Task: estimate the ωB97M-V//ωB97X-D3(BJ) result for gaseous ZrI4 (name: zirconium tetraiodide).
Answer: positive-ion energy change on relaxing from the neutral's geometry -0.42 eV and anion energy change on optimisation from the neutral molecule's geometry -0.43 eV

Q: What does ωB97M-V//ωB97X-D3(BJ) give for gaseous InH2 (name: indium dihydride)?
A: The positive-ion energy change on relaxing from the neutral's geometry is -1.03 eV and the anion energy change on optimisation from the neutral molecule's geometry is -0.41 eV.

Task: estimate the ωB97M-V//ωB97X-D3(BJ) result for gaseous CHClI (name: chloroiodomethyl radical).
Answer: positive-ion energy change on relaxing from the neutral's geometry -0.20 eV and anion energy change on optimisation from the neutral molecule's geometry -0.97 eV

Q: What does ωB97M-V//ωB97X-D3(BJ) give for gaseous LaH2(OH) (name: dihydrido(hydroxo)lanthanum)?
A: The energy of the optimised, rearranged cation relative to the vertically ionised molecule is -2.58 eV and the anion energy change on optimisation from the neutral molecule's geometry is -0.03 eV.